When the Σ3 (112)[1-10] symmetric tilt CSL boundary in CsCl-type IrAl with Ir substituted by Sn (solute at the Ir site with the most free volume, 1 atom per 0.88 nm²) is calculated with r²SCAN (remark: not checked against measurements), the segregation energy from a substitutional site in bulk IrAl (negative if bound) is -0.75 eV.